DFT results

* SiH<sub>3</sub>Cl on the Si-terminated (110) surface of Mo<sub>3</sub>Si precovered with 7.4 Br/nm², periodic surface cell of 1.35 square nanometres: r²SCAN+rVV10//rev-vdW-DF2 (remark: a rough estimate, and no saddle) penetration barrier through the adlayer, relative to the gas-phase molecule 0.56 eV
* SiH<sub>3</sub>CH<sub>3</sub> on the Si-terminated (10-12) surface of TaSi<sub>2</sub> precovered with 7.9 Br/nm², periodic surface cell of 1.53 square nanometres: r²SCAN+rVV10//rev-vdW-DF2 (remark: the layer has a lower arrangement that the search missed; may include a further rebuilding of the surface; a rough estimate, and no saddle; the path's top lies elsewhere) penetration barrier through the adlayer, relative to the gas-phase molecule 0.97 eV
* N2O adsorbed on Mo(110) precovered with 8.9 Cl per nm², 1.12 nm² cell: optB88-vdW//rev-vdW-DF2 (remark: a rough estimate, and no saddle) penetration barrier through the adlayer, relative to the gas-phase molecule 0.46 eV
* SiH<sub>3</sub>CH<sub>3</sub>/NiSi(111) (Ni/Si termination, acac precoverage 1.9 × 10¹⁴ cm⁻²), 1.54 nm² cell, acac: acetylacetonate: rev-vdW-DF2 (remark: a rough estimate, and no saddle; the path's top lies elsewhere) penetration barrier through the adlayer, relative to the gas-phase molecule 0.41 eV